{"compound": "elementary step MoOBr* + * → MoBr* + O* on Mo5Si3(110) with Si termination", "method": "RPBE//rev-vdW-DF2", "remark": "this method puts whole depositions too far uphill", "reaction energy (each species adsorbed separately) [eV]": -0.12}
{"compound": "amorphous InGaZnO_x (In/Ga/Zn molar ratio 2/1/2)", "system": "Zn atom (bonded to 4 O; 3.73 Å from the defect) at an O vacancy holding two H (charge +2; as one H on metal and a hydroxyl; the missing O was bonded to 3 In and 1 Zn; nearest metals Zn at 1.9 Å, In at 2.1 Å, In at 2.2 Å, Ga at 3.7 Å and In at 3.8 Å)", "method": "DFT (r2SCAN)", "remark": "such values missed their lab check; a learned potential made the glass", "quadrupole coupling C_Q of ⁶⁷Zn [MHz]": 15.7, "field-gradient asymmetry η": 0.68}
{"compound": "additional silver atom in the amorphous Ta2O5 matrix", "system": "charge state +1, EF at midgap, averaged over the lowest-energy site of each cell", "method": "PBEsol on r2SCAN geometries", "remark": "not checked against measurements; a learned potential made the glass; the glass settled further in some cells", "solution energy (against bulk Ag) [eV]": 0.56, "solution energy (against a free Ag atom) [eV]": -2.52}
{"compound": "α-cristobalite SiO2(101) slab with 4.9 single Si–OH groups per square nanometer of surface", "system": "reaction O-Zr(MeCp)2(OMe)* + H2O → O-Zr(MeCp)2(OH)* + MeOH (co-reactant's ligand exchange; following O-H* + Zr(MeCp)2Me(OMe) → O-Zr(MeCp)2(OMe)* + CH4; the grafted Zr is bonded to one O of the surface), 1.63 nm² surface cell", "method": "RPBE//r2SCAN+rVV10", "remark": "not checked against measurements", "adsorption energy before reaction (negative if bound) [eV]": -0.17, "reaction energy (from the separated reactants to the separated products) [eV]": -0.42, "reaction energy (from the separated reactants to the separated products, at the best site found) [eV]": -0.41, "reaction energy (from the separated reactants to the adsorbed products, before desorption) [eV]": -0.42, "desorption energy of the gaseous product [eV]": 0.00}
{"compound": "Ge(100)-(2×1), with one I on each dimer atom", "system": "etch step (*Ge)2(*GeI)GeI + HF(g) → (*Ge)2(*GeI)GeF + HI(g) (HF replacing I), 1.28 nm² cell", "method": "HSE06-D3(BJ)//r2SCAN+rVV10 with a CCSD(T) cluster correction", "remark": "not checked against measurements", "adsorption energy before reaction (negative if bound) [eV]": -0.16, "reaction energy (from the separated reactants to the separated products) [eV]": 0.74, "reaction energy (from the separated reactants to the adsorbed products, before desorption) [eV]": 0.35, "desorption energy of the gaseous product [eV]": 0.39}
{"compound": "the reaction AlI3* → AlI2* + I* on Al/Ni-terminated NiAl(110) precovered with 1.2 iPr-dad per nm²", "system": "1.64 nm² cell, iPr-dad: 1,4-diisopropyl-1,4-diazabutadiene", "method": "RPBE//rev-vdW-DF2", "remark": "an earlier saddle may be higher", "energy of the transition state relative to the gas-phase reactant [eV]": -0.30}
{"compound": "Si0.5Ge0.5(100)-(2×1), with one H on each dimer atom", "system": "C atom (in C4H13N2Si; bonded to 3 H and N; one of 4 alike) of the adsorbed product of the step Si-H* + SiH(NMe2)3 → Si-SiH(NMe2)2* + HNMe2, coverage 0.82 per nm²", "method": "r2SCAN ΔSCF on r2SCAN+rVV10 geometries", "remark": "its lab check passed, but had no case like this; one random arrangement of the alloy; the product may have lower forms", "core-level C 1s binding energy (from the vacuum level of the adsorbate-free surface, calibrated to one measured line) [eV]": 290.41}
{"compound": "gas-phase protonolysis of CpRu(CO)2Et by PH3, giving Ru(C2H5)(PH2)(CO)2 and CpH", "method": "ωB97X-D3(BJ)", "reaction entropy at 298 K and 1 bar [J/(mol K)]": 31.2, "zero-point contribution to the reaction enthalpy [kJ/mol]": 2.9}
{"compound": "amorphous InGaZnO_x (In/Ga/Zn molar ratio 2/1/3)", "system": "O atom (bonded to 1 In, 1 Ga and 1 Zn at 1.85 to 2.16 Å), pristine, quenched model 5", "method": "r2SCAN with semicore states", "remark": "such values missed their lab check; a learned potential made the glass", "quadrupole coupling C_Q of ¹⁷O [MHz]": 5.07}
{"compound": "amorphous InGaZnO_x (In/Ga/Zn molar ratio 2/3/1)", "system": "12 O atoms (those within 4 Å of the defect) at interstitial H (charge -1; as H on metal; nearest metals In at 1.8 Å, Zn at 1.9 Å, Ga at 2.3 Å, In at 2.6 Å and In at 3.5 Å)", "method": "DFT (r2SCAN)", "remark": "not checked against measurements; a learned potential made the glass; usually not the lowest form at this charge; includes a lasting rearrangement of the glass; without the cell's charged background, about 0.2 eV higher per unit of positive charge", "mean initial-state O 1s binding-energy shift (relative to the same atoms without the defect) [eV]": -0.03}
{"compound": "elementary step CH3CH(CH3)OH* → CH3CH(CH3)O* + H* on the Ru(0001) surface precovered by 3.1 Me-amd nm⁻²", "system": "1.59 nm² cell, Me-amd: N,N'-dimethylacetamidinate", "method": "harmonic transition-state theory on r2SCAN+rVV10//rev-vdW-DF2", "remark": "the same calculation in rev-vdW-DF2 missed its lab check on clean surfaces' barriers; may be too fast, as any rise to the separated fragments isn't counted", "log10 of the forward rate constant in s⁻¹ (200 °C)": 7.1, "log10 of the forward rate constant in s⁻¹ (300 °C)": 7.8, "log10 of the forward rate constant in s⁻¹ (400 °C)": 8.4, "log10 of the reaction probability per collision from the gas (300 °C, if the layer doesn't block it)": -4.3}
{"compound": "bare GaN(10-10)", "system": "surface Ga atom (bonded to H and 3 N; 0.2 Å above the adsorbate-free surface's top heavy atom) beside the adsorbed product of the step H2 → H* + H* (H2 dissociates at a bond to H), coverage 1.01 per nm²", "method": "r2SCAN+rVV10", "remark": "the product may have lower forms", "bond length Ga-H [Å]": 1.55, "shortest bond length Ga-N [Å]": 1.97, "longest bond length Ga-N [Å]": 1.98}